[r2SCAN] PbSO3 (010) [P21/m], 10.6-Å-thick slab: ionization energy = 6.31 eV
[r2SCAN] Ce3HfO8 [Pm-3m] (remark: doubtful: it includes the strain energy of another functional's geometry): ΔE_mix vs. Fm-3m CeO2 and Fm-3m HfO2 = 47.42 meV atom⁻¹
[PBEsol] ilmenite-type NaNbO3 (10-11), 8.9-Å-thick slab: average nearest-neighbor distance = 1.955 angstrom, separation of the film's two opposite outermost atomic planes = 8.409 angstrom, smallest interatomic separation = 1.769 angstrom
[r2SCAN+rVV10] Zr3TaSe8 [P2/m], 2D form, 1 monolayer: DOS within ~0.2 eV of E_F = 0.297 states/eV per atom
[r2SCAN] ZrSiSe [P4/nmm] (remark: doubtful: it includes the strain energy of another functional's geometry): formation energy per atom = -1.20 eV/atom
[GFN1-xTB (tight binding)] InGa3AlP2As3 [Cm]: aggregate shear-wave velocity V_S = 2.598 km s⁻¹, Debye temperature from elastic wave velocities = 302.6 K
[r2SCAN] scheelite-type HfGeO4 (001), 5.3-Å-thick slab: ionization energy = 7.71 eV
[PBE+U] HCrO2 [Pm], neutral H interstitial, 32-atom cell: total spin magnetic moment of the cell = 1 μB, largest local magnetic moment (spin contribution) = 3.569 μB
[LDA] Hf2ZrNb2S10 [P1], neutral Hf-on-Nb antisite (site 1 of 2), 30-atom cell: DOS within ~0.4 eV of E_F = 0.259 states/eV per atom
[r2SCAN] LaB2O4Br [P-1]: formation energy per atom = -2.93 eV/atom
[PBE+D3(BJ)] ordered W0.25Mo0.75S1.75Se0.25 [P3m1], neutral sulfur on the tungsten site, 48-atom simulation cell: average outward breathing displacement of the defect's nearest neighbours = 0.018 angstrom, maximum atomic displacement in the host lattice = 0.064 angstrom
[revPBE] PtCoCu2Al4 [Pmm2]: V/N = 13.4 Å^3/atom
[PBE+D3(BJ)] W3MoS7Te [Cm]: direction-averaged hole mass m_h (harmonic mean) = 0.764 m_e
[PBEsol] MnSe [Fm-3m] (remark: not the ground state): a-axis lattice constant = 5.237 angstrom, mass density = 6.192 g/cm³, average nearest-neighbor distance = 2.619 angstrom, smallest interatomic separation = 2.619 angstrom; vs expt.: a = 5.46 Å (NaCl type), density = 5.59 g/cm³ (cubic, 288 K)
[rSCAN] ordered Cd0.5Hg0.5S, slab model of the (11-20) surface, ≈8-Å-thick layer: electron affinity χ = 4.50 eV
[PBE] ordered PdTe0.5Se1.5 [P21]: a-axis lattice constant = 6.075 angstrom, b = 5.878 angstrom, c = 8.636 angstrom